NH2- and H-covered GaN(10-10), each outermost Ga bearing one NH2 and each outermost N one H, reaction N-H* + GaMe3 → N-GaMe2* + CH4 (first ligand exchange), A = 0.99 nm² per surface cell
functional: transition-state theory on rev-vdW-DF2//r2SCAN+rVV10
remark: r2SCAN+rVV10 missed its lab check on barriers; a higher saddle may lie on the way
log10 of the rate constant of crossing the barrier in s⁻¹ (from the adsorbed state, 100 °C): -4.0
log10 of the rate constant of crossing the barrier in s⁻¹ (from the adsorbed state, 200 °C): -0.4
log10 of the rate constant of crossing the barrier in s⁻¹ (from the adsorbed state, 300 °C): 1.8
log10 of the rate constant of crossing the barrier in s⁻¹ (from the adsorbed state, 400 °C): 3.5

Sn on Se's site in free-standing monolayer 2H-WSe2
functional: r2SCAN+rVV10
remark: such values missed their lab check
transition level above valence band (-1/-2): 2.03 eV
transition level below conduction band (-1/-2): -0.32 eV
transition level relative to the vacuum level (-1/-2): -3.32 eV

α-quartz SiO2, C(O)–Ge(Si) center, charge -2, C1 symmetry, atom: the defect's C, with 2 Si and 1 Ge as neighbours
functional: r2SCAN
single-atom (Einstein) wavenumber (stiffest axis, with all other atoms held): 1010 cm-1
single-atom (Einstein) wavenumber (middle axis, with all other atoms held): 929 cm-1
single-atom (Einstein) wavenumber (softest axis, with all other atoms held): 370 cm-1

an interstitial O2 molecule in amorphous In-Ga-Zn oxide (In:Ga:Zn = 1:1:4), at a site beside a void where it rests at charge 0 as a triplet O2 molecule, with O bonded to no metal, and O bonded to Zn at 2.38 Å, Fermi level at the conduction band minimum, against O2 gas
functional: HSE06
remark: a learned potential made the glass; not checked against measurements, and a related check on crystals missed; without dispersion; one site in one model
formation energy (charge 0): 1.39 eV
formation energy (charge -1): 0.46 eV
formation energy (charge -2): -0.19 eV

Ga/V co-substituted rutile TiO2 (1 Ga and 1 V per 8 f.u., each replacing one Ti), lowest-energy configuration found, relaxed to zero stress, space group P1, parent rutile axes with a ≤ b
functional: r2SCAN+rVV10
remark: this method missed its lab check; the cell is polar, so this may be a frozen ferroelectric's response; undoped rutile TiO2 comes out much too soft
soft-mode frequency along a: 89 cm-1
soft-mode frequency along b: 89 cm-1
soft-mode frequency along c: 200 cm-1
soft-mode share of the ionic permittivity along a: 0.10
soft-mode share of the ionic permittivity along b: 0.24
soft-mode share of the ionic permittivity along c: 0.45

amorphous In-Ga mixed oxide with a molar In-to-Ga ratio of 3:1, O atom (bonded to 2 In and 1 Ga; 2.72 Å from the defect) at interstitial H (charge +1; as a hydroxyl; nearest metals In at 2.8 Å, Ga at 2.9 Å, In at 2.9 Å, In at 3.1 Å and In at 3.1 Å)
functional: r2SCAN
remark: not checked against measurements; a learned potential made the glass; includes a lasting rearrangement of the glass; without the cell's charged background, about 0.2 eV higher per unit of positive charge; with the core hole its sign may differ
initial-state O 1s binding-energy shift (relative to its element's mean in the defect-free film): -0.23 eV
initial-state O 1s binding-energy shift (relative to the same atom without the defect): -0.09 eV

amorphous hydrogenated silicon carbonitride (a-SiCN:H) containing 21 at.% hydrogen (Si46N32C26H28 model), reaction Si-H + NH3 → Si-NH2 + H2 of one molecule with one Si-H bond, at one 1.49 Å bond picked for a low product, with the attacked Si bonded to 1 H, 2 N and 1 C, and the leaving H to 1 Si, before the molecule comes
functional: r2SCAN+rVV10
remark: the glass is a bond-switching model
Bader charge of the attacked Si: 2.87 e
Bader charge of the leaving H: -0.67 e

the reaction MoOI4* → MoOI3* + I* on Mo(321)
functional: harmonic transition-state theory on RPBE//rev-vdW-DF2
remark: a pose with a barely broken bond is lower
log10 of the backward rate constant in s⁻¹ (300 °C, per site at unit coverages): -4.0

zinc-blende ZnS(110), with one H2S for each top Zn, a third of them split into SH and H, surface S atom (bonded to 3 Zn; accepting an H bond from S; 1.9 Å below the surface's top heavy atom; one of 4 alike)
functional: r2SCAN on r2SCAN+rVV10 geometries
remark: the surface is metastable, as it has a lower form
Bader charge of S (ground state): -0.94 e
Bader charge of S (with the core hole, counting its charge): -0.59 e
range of the initial-state S 2p3/2 shifts over the like atoms (highest less lowest): 0.33 eV

Ir(111)-(2×2)-O (θ = 1/4, fcc sites), O atom (bonded to C and Al, and to Ir of the surface) of intact adsorbed AlMe2(OiPr), areal coverage of 0.98 per square nanometer
functional: PBEsol ΔSCF on r2SCAN+rVV10 geometries
remark: not checked against measurements; at best metastable, as a reacted form is lower
core-level O 1s binding-energy shift (relative to O bonded to C and Al in gaseous AlMe2(OiPr), after adding the adsorbate-free surface's work function): -0.42 eV

a-Si3N4 with an areal density of 4.3 per nm² for NH2 and 4.3 per nm² for NH, RuO4 adsorbed on a full inhibitor layer of 2,2,6,6-tetramethyl-3,5-heptanedione (enol) (bound by Hthd + NH2* → C11H19O2* + NH3; 1.7 per nm²), less one molecule per cell,, 1.16 nm² supercell, gas pressure 10 Pa
functional: transition-state theory on rev-vdW-DF2//r2SCAN+rVV10
remark: not checked against measurements; one patch of a glass that a learned potential made; the reference layer relaxed to a lower form; the slab has a lower form; with estimated vibrations
log10 of the equilibrium fractional coverage by the intact molecule, ignoring reactions (250 °C): -5.8

amorphous In-Ga-Zn oxide (In:Ga:Zn = 1:3:6), O atom (bonded to 1 Ga and 3 Zn; 2.85 Å from the defect) at an O vacancy (charge 0; the missing O was bonded to 2 Ga and 2 Zn; nearest metals Ga at 1.4 Å, Ga at 1.6 Å, Zn at 2.1 Å, Zn at 2.5 Å and Zn at 3.3 Å)
functional: LAK on r2SCAN geometries
remark: such values missed their lab check; a learned potential made the glass
quadrupole coupling C_Q of ¹⁷O: -1.56 MHz